formula & space group & case & method & remark & result \\
\hline
gaseous MoO2Me & - & name: methyldioxomolybdenum & B2GP-PLYP-D3(BJ)//ωB97X-D3(BJ) & not checked against measurements & vertical ionization energy 8.50 eV; adiabatic ionization energy 8.30 eV; vertical electron affinity 1.38 eV \\
copper dialuminide (CuAl2) & I4/mcm & substitutional-interstitial Ti-F pair (Ti on the Al site), θ phase structure, 96-site supercell, 3.93 Å apart, sharing 1 host neighbour, F beside 2 Al & r2SCAN meta-GGA & not checked against measurements; the interaction reaches far, so further shells and periodic images may matter & binding energy (positive if they attract) 0.184 eV \\
surface reaction NiCl2(ads) + H(ads) → NiCl(ads) + HCl(ads) on Ni-terminated δ-Ni2Si(100) in the b < a < c setting & - & - & optB88-vdW//rev-vdW-DF2 & this method puts whole depositions too far uphill & reaction energy (each species adsorbed separately) 0.91 eV \\
amorphous 1:1:2 indium-gallium-zinc oxide & - & H on metal at an O vacancy holding one H (charge -1; with two electrons trapped on metals) & HSE06 on r2SCAN geometries & such values missed their lab check, which had only other elements; a learned potential made the glass; most sites may ionize in a larger cell; most sites include a lasting rearrangement of the glass; most sites are probably less stable than at charge +1 & size of the quadrupole coupling C_Q of ²H (mean over 13 sites) 0.068 MHz; size of the quadrupole coupling C_Q of ²H (lowest of 13 sites) 0.048 MHz; size of the quadrupole coupling C_Q of ²H (highest of 13 sites) 0.084 MHz; scatter (1σ) of the size of the quadrupole coupling C_Q of ²H (over 13 sites) 0.011 MHz; size of the quadrupole coupling C_Q of ²H (mean over the 4 sites where it's bonded to 1 Ga and 1 Zn) 0.075 MHz; size of the quadrupole coupling C_Q of ²H (mean over the 4 sites where it's bonded to 1 In and 1 Zn) 0.067 MHz \\
(2×1) Si0.5Ge0.5(100) with one chlorine atom chemisorbed on each atom of the surface dimers & - & etch step (*Ge)(*Si)GeCl2 + Cl2(g) → (*Ge)GeCl3 + *SiCl (Cl2 breaking the Ge-Si back bond; once the site has reacted with 1 Cl2), at the Ge that starts bonded to Cl at 2.18, Cl at 2.27, Si at 2.44 and Ge at 2.52 Å, whose 2.44 Å bond breaks, 1.22 nm² cell & HSE06-D3(BJ)//r2SCAN+rVV10 & not checked against measurements; includes the strain of a crowded layer; one random arrangement of the alloy & reaction energy (from the separated reactants to the product) -2.37 eV \\
two-atom system of uncharged Ti and Os in free space & - & interaction energy as a fraction of the bare internuclear repulsion, lowest state identified & scalar-relativistic r2SCAN & not checked against measurements; r2SCAN's free Ti atom has a configuration that isn't the lowest in CCSD(T); lacks spin-orbit coupling, which matters here & screening function (1 Å apart) 0.00525; screening function (1.1 Å apart) 0.00334; screening function (1.2 Å apart) 0.00202; screening function (1.3 Å apart) 0.00112; screening function (1.4 Å apart) 0.000508; screening function (1.5 Å apart) 0.000109 \\
the reaction Al(C2H5)(Cp)* → Al(C2H5)* + (Cp)* on Al/Co-terminated CoAl(110) & - & - & harmonic transition-state theory on RPBE//rev-vdW-DF2 & - & log10 of the forward rate constant in s⁻¹ (200 °C) 9.9; log10 of the forward rate constant in s⁻¹ (300 °C) 10.6; log10 of the forward rate constant in s⁻¹ (400 °C) 11.0; log10 of the backward rate constant in s⁻¹ (300 °C, per site at unit coverages) 9.5 \\
SiF3I* → SiF3* + I* step on the Si-terminated PtSi(011) slab (axes b < a < c) & - & - & harmonic transition-state theory on rev-vdW-DF2 & this method missed its lab check on barriers & log10 of the forward rate constant in s⁻¹ (200 °C) 9.0; log10 of the forward rate constant in s⁻¹ (300 °C) 9.6; log10 of the forward rate constant in s⁻¹ (400 °C) 10.0; log10 of the backward rate constant in s⁻¹ (300 °C, per site at unit coverages) -3.5; log10 of the reaction probability per collision from the gas (300 °C) -4.0 \\
step HI* + F* → HF* + I* on the (0001) facet of Ru & - & - & RPBE//rev-vdW-DF2 & not checked against measurements & reaction energy (each species adsorbed separately) -1.67 eV \\
bare, unpassivated (100) TiN & - & C atom (in C4F5; bonded to 2 C, and to Ti of the surface) of reacted hexafluorobutadiene (split into C4F5 (on Ti) and F (on Ti)), surface concentration Γ = 0.86 nm⁻² & r2SCAN ΔSCF on r2SCAN+rVV10 geometries & its lab check passed, but had no case like this; other products may be lower & core-level C 1s binding energy (from the Fermi level, calibrated to one measured line) 284.18 eV \\
Si(111), with one H on each top Si atom & - & etch step (*Si)3SiH + HF(g) → (*Si)2SiHF + *SiH (HF breaking the Si-Si back bond), 1.15 nm² cell & HSE06-D3(BJ)//r2SCAN+rVV10 & not checked against measurements & adsorption energy before reaction (negative if bound) -0.13 eV; reaction energy (from the separated reactants to the product) -0.13 eV \\
the gas-phase reaction AlMe2(nBu) → AlMe2 + nBu & - & - & a collision-limit estimate on PBE0-D3(BJ) & not checked against measurements & log10 of an upper bound on the high-pressure rate constant in s⁻¹ (200 °C) -14.6; log10 of an upper bound on the high-pressure rate constant in s⁻¹ (300 °C) -8.5; log10 of an upper bound on the high-pressure rate constant in s⁻¹ (400 °C) -4.3 \\
P21/c monoclinic phase of ZrO2 with Ti dopants occupying 6.25% of cation sites & - & zero stress, one Zr30Ti2O64 special quasirandom structure (SQS) & r2SCAN+rVV10 & - & effective coordination number of Ti 5.7; mean bond length of Ti 2.009 Å; effective coordination number of Zr 6.7; mean bond length of Zr 2.140 Å; effective coordination number of O 3.4; mean bond length of O 2.132 Å \\
reaction MoO(Cp)* → Mo(Cp)* + O* on Mo(110) & - & - & optB88-vdW//rev-vdW-DF2 & this method puts whole depositions too far uphill & reaction energy (each species adsorbed separately) -0.06 eV \\
the gas-phase reaction InPh3 → InPh2 + Ph & - & - & a collision-limit estimate on ωB97M-V//PBE0-D3(BJ) & not checked against measurements & log10 of an upper bound on the high-pressure rate constant in s⁻¹ (200 °C) -14.8; log10 of an upper bound on the high-pressure rate constant in s⁻¹ (300 °C) -8.6; log10 of an upper bound on the high-pressure rate constant in s⁻¹ (400 °C) -4.3 \\
two-atom system of uncharged K and Cd in free space & - & zero of energy at infinitely separated atoms, lowest electronic state obtained & scalar-relativistic Hartree-Fock & not checked against measurements & interaction energy (1.2 Å apart) 66.92 eV; interaction energy (1.3 Å apart) 47.14 eV; interaction energy (1.4 Å apart) 33.54 eV; interaction energy (1.5 Å apart) 24.14 eV; interaction energy (1.6 Å apart) 17.62 eV; interaction energy (1.8 Å apart) 9.864 eV \\